Calculated properties

B1WC gives orthorhombic ordered NaMg0.5Zn0.5Sb0.75As0.25 (Fmm2, No. 42) (remark: doubtful: it includes the strain energy of another functional's geometry) an E_mix (ref. Na2MgZnAs2 and Na2MgZnSb2, both P-4m2) of -2.160 meV/atom.